DFT results

According to r²SCAN, a (110) slab of chalcopyrite-ordered As$_{2}$GaIn (6.2 Å thick film) has an ionisation energy of 5.22 eV.